{"compound": "interface of Hg0.25Zn0.75S0.5625Se0.4375 with ZnSe grown on ZnSe(001)", "method": "HSE06+SOC", "electron barrier from Hg0.25Zn0.75S0.5625Se0.4375 into ZnSe [eV]": 0.554, "hole barrier from Hg0.25Zn0.75S0.5625Se0.4375 into ZnSe [eV]": -0.100, "calculated bandgap of Hg0.25Zn0.75S0.5625Se0.4375 [eV]": 1.869, "calculated bandgap of ZnSe [eV]": 2.323}
{"compound": "Pmn21 Ag3PS4(110) on R-3m RbLuSe2(10-11)", "method": "r2SCAN+rVV10", "W_sep [J/m2]": 0.40, "shortest nearest-neighbour distance across the interface [Å]": 2.57, "dipole-induced potential shift at the interface [eV]": 0.85}
{"compound": "interface between Pt3Zn and GaSb (001)", "method": "r2SCAN", "interfacial energy σ [J/m2]": -0.05}
{"compound": "orthorhombic LaRh (001) on 6H SiC (10-10)", "method": "r2SCAN+rVV10", "shortest nearest-neighbour distance across the interface [Å]": 2.28}
{"compound": "interface between Cu (111) and LiYF4 (112)", "method": "r2SCAN+rVV10", "remark": "this method failed a lab check: a work of adhesion's change between two substrates", "W_sep [J/m2]": 0.44, "work of adhesion (limited to the metal's work of cohesion) [J/m2]": 0.44, "contact angle [degrees]": 140}
{"compound": "MoS2 monolayer on an Ag (111) electrode", "method": "r2SCAN+rVV10", "work per unit area to rigidly separate the interface [J/m2]": 0.724, "interfacial separation d_int [Å]": 2.666, "contact work function [eV]": 4.542, "change in vacuum level upon adsorption of the 2D material [eV]": 0.009}
{"compound": "rhombohedral NiBr2 (0001) on zinc-blende BeTe (110)", "method": "r2SCAN+rVV10", "W_sep [J/m2]": 0.18, "shortest nearest-neighbour distance across the interface [Å]": 3.82, "dipole-induced potential shift at the interface [eV]": 0.04}
{"compound": "α-SnWO4 (010) with a cubic CoSi2 (110) overlayer", "method": "r2SCAN+rVV10 with HSE06 band edges", "remark": "this method failed a lab check: a barrier's change between two metals on one substrate", "electron barrier height [eV]": 0.22, "hole barrier height [eV]": 1.56}
{"compound": "orthorhombic SrCaSn (001) with a TaN (11-20) [P-6m2] overlayer", "method": "r2SCAN+rVV10 with HSE06 band edges", "remark": "this method failed a lab check: a barrier's change between two metals on one substrate", "electron barrier height [eV]": 0.56, "hole barrier height [eV]": 0.06}
{"compound": "interface between Co (0001) and MoO2 (100)", "method": "r2SCAN+rVV10", "remark": "this method failed its lab check", "W_sep [J/m2]": 1.92, "work of adhesion (limited to the metal's work of cohesion) [J/m2]": 1.92, "contact angle [degrees]": 104}
{"compound": "interface between Cu and 4H-SiC (0001)", "method": "r2SCAN", "interfacial energy σ [J/m2]": 1.86}
{"compound": "a-Hf0.6Al0.4O1.8–GaN interface", "method": "r2SCAN", "remark": "a learned potential made the glass", "ρ (insulator) [g/cc]": 6.799, "electronic dielectric constant of the gate insulator": 3.499}